Simulation summary

Cd5Zn5S8Se2 (Cm), neutral Zn vacancy (site 4 of 5), 40-atom cell, from the pure elements by SevenNet-l3i5 (machine-learned potential) => E_f 3.06 eV
Cd2HgZn3Se6 (P3m1), neutral H interstitial, 36-atom cell, from the pure elements by PBEsol (remark: doubtful) => E_f 1.77 eV
CsAuTe₂Se (C2/c), neutral Te vacancy, vs. pure elements, 40 atoms/cell by PBEsol => E_f 0.30 eV
ordered Sc₀.₂₅In₀.₅Al₀.₂₅N (Amm2), neutral In vacancy, vs. pure elements, 32 atoms/cell by MS0 (remark: doubtful: it includes the strain energy of another functional's geometry) => E_f 5.10 eV
YCu7O12 (Im-3), neutral O vacancy, 40-atom cell, from the pure elements by SOGGA11 (remark: doubtful: it includes the strain energy of another functional's geometry) => E_f 0.07 eV
HgGa4As4S (Cm), neutral As vacancy (site 4 of 4), 30-atom cell, from the pure elements by PBEsol => E_f 3.20 eV
Ba₆PdAu₂Ag intermetallic (R3), neutral antisite Ag on the Au sublattice (next to 6 Ba and 1 Pd), vs. pure elements, 30 atoms/cell by vdW-DF-cx (remark: doubtful: it includes the strain energy of another functional's geometry) => E_f 0.97 eV
Mg2CdZn3O6 (Pm), neutral Zn vacancy (site 3 of 3), 24-atom cell, from the pure elements by PBEsol => E_f 5.89 eV
SrCa₂LaIr intermetallic (P4/mmm), neutral antisite Ca on the Sr sublattice, vs. pure elements, 30 atoms/cell by PET-OMat-S (machine-learned potential) => E_f 0.02 eV
BaThP₂O₈ (C2/c), neutral O vacancy (site 2 of 4), vs. pure elements, 48 atoms/cell by PBEsol => E_f 4.79 eV
YPdSn intermetallic (P31m), neutral antisite Pd on the Y sublattice, vs. pure elements, 27 atoms/cell by MACE-MPA-0 (machine-learned potential) => E_f 2.20 eV
YScCSe (R3m), neutral Xe interstitial defect, vs. pure elements, 64 atoms/cell by SOGGA (remark: doubtful: it includes the strain energy of another functional's geometry) => E_f 6.74 eV
Rh₂ZnIn₅ intermetallic (P4₂/m), neutral antisite Zn on the In sublattice (2-fold site), vs. pure elements, 32 atoms/cell by HSE06 (remark: doubtful: it includes the strain energy of another functional's geometry) => E_f 0.05 eV
AuAgCu2 (Pmmm), neutral Cu-on-Ag antisite, 32-atom cell, from the pure elements by SevenNet-l3i5 (machine-learned potential) => E_f 0.01 eV
Nb₃CN₂ (R32), neutral Nb vacancy (site 1 of 2), vs. pure elements, 48 atoms/cell by r2SCAN+rVV10 => E_f 3.68 eV
Ga₂Al₂NP₃ (P3m1), neutral antisite N on the Al sublattice (next to 4 P), vs. pure elements, 32 atoms/cell by PBEsol => E_f 3.73 eV